DFT results

| crystal | theory | remark | result |
|---|---|---|---|
| a-Tm0.7Sc0.3O1.5 on top of GaN | r²SCAN with hybrid band edges | a learned potential made the glass; 4f levels left out | valence band offset (hole barrier) 1.24 eV |
| crystalline MoAlN2 on top of a-HfO2, with 4.5 O/nm² at the interface | r²SCAN with HSE06 band edges | a learned potential made the glass; doubtful | Schottky barrier height for holes 3.259 eV |